Calculated properties

formula  system  method  remark  total electron impact ionisation cross-section at 70 eV [Å²]  total electron impact ionisation cross-section at 100 eV [Å²]  total electron impact ionisation cross-section at 200 eV [Å²]  total electron impact ionisation cross-section at 500 eV [Å²]  total electron impact ionisation cross-section at 1000 eV [Å²]
gaseous CHBrI2  name: bromodiiodomethane  binary-encounter-Bethe (BEB) theory on G0W0 levels//ωB97X-D3(BJ)  not checked against measurements  17.4  16.0  11.7  6.46  3.81
gaseous GaCl(OH2)  name: aquachlorogallium  binary-encounter-Bethe (BEB) theory on G0W0 levels//ωB97X-D3(BJ)  not checked against measurements  9.58  9.30  7.54  4.66  2.93
gaseous AlHF  name: fluorohydridoaluminium  binary-encounter-Bethe (BEB) theory on G0W0 levels//ωB97X-D3(BJ)  not checked against measurements  4.61  4.47  3.59  2.15  1.32